Computed values

compound & method & separation work [J m⁻²] & minimum distance across the interface d$_{min}$ [Å] & dipole-induced potential shift at the interface [eV] \\
\hline
Ama2 Sr2SnS4(100) on Fm-3m PbS(110) & r²SCAN+rVV10 & 0.633 & 2.87 & -0.949 \\